{"formula": "tetragonal B2 Cr1 Ta2", "sg": "P4/mbm, No. 127", "xc": "HSE06 hybrid DFT", "DOS near E_F (about ±0.4 eV) [states/eV per atom]": 0.190}
{"formula": "hexagonal As1 Pt1 Y1", "sg": "P6_3/mmc, No. 194", "case": "Ca(Y) center (site 2 of 2), 25% Ca", "xc": "r2SCAN+rVV10", "DOS near E_F (about ±0.4 eV) [states/eV per atom]": 0.265}